DFT results

When In₄GeS₄ (space group Pa-3) is calculated with r2SCAN meta-GGA, the average linear thermal expansion coefficient at 1000 K is 7.5 ×10⁻⁶ K⁻¹ and the average linear thermal expansion coefficient at 1300 K is 7.5 ×10⁻⁶ K⁻¹. We ran r2SCAN meta-GGA on Heusler SnVFe₂ and found that its average linear thermal expansion coefficient at 100 K is 7.6 ×10⁻⁶ K⁻¹, its average linear thermal expansion coefficient at 200 K is 11.4 ×10⁻⁶ K⁻¹, its average linear thermal expansion coefficient at 300 K is 12.5 ×10⁻⁶ K⁻¹, its average linear thermal expansion coefficient at 400 K is 13.0 ×10⁻⁶ K⁻¹, its average linear thermal expansion coefficient at 500 K is 13.3 ×10⁻⁶ K⁻¹ and its average linear thermal expansion coefficient at 700 K is 13.6 ×10⁻⁶ K⁻¹. When Nb₂SnO₆ (space group C2/c) is calculated with r2SCAN meta-GGA, the average linear thermal expansion coefficient at 100 K is 2.8 ×10⁻⁶ K⁻¹, the average linear thermal expansion coefficient at 200 K is 4.7 ×10⁻⁶ K⁻¹, the average linear thermal expansion coefficient at 300 K is 5.7 ×10⁻⁶ K⁻¹, the average linear thermal expansion coefficient at 400 K is 6.2 ×10⁻⁶ K⁻¹, the average linear thermal expansion coefficient at 500 K is 6.5 ×10⁻⁶ K⁻¹ and the average linear thermal expansion coefficient at 700 K is 6.8 ×10⁻⁶ K⁻¹. When zinc-blende GaN (space group F-43m) is calculated with r2SCAN meta-GGA, the average linear thermal expansion coefficient at 1000 K is 5.9 ×10⁻⁶ K⁻¹ and the average linear thermal expansion coefficient at 1300 K is 6.1 ×10⁻⁶ K⁻¹.